When Pb3BiIr4O14 (space group Pmma, #51) is calculated with r2SCAN meta-GGA, the E_f is -1.10 eV per atom.
We ran r2SCAN+rVV10 on Rb4Sc3O6 (space group P-62m) and found that its volume per atom is 22.3 A^3/atom.
When the (101) surface of TbPtGe (space group Pnma, #62) is calculated with r2SCAN meta-GGA, the molecular CH4 adsorption energy (DFT, r2SCAN) is -0.28 eV.
We ran the study of adsorption in HSE06 (starting from r2SCAN's structures) on the (001) surface of CuCdGeO4 (space group Imma, #74) (slab: large) and found that its ΔE_ads(OH) at the HSE06 level is 0.85 eV.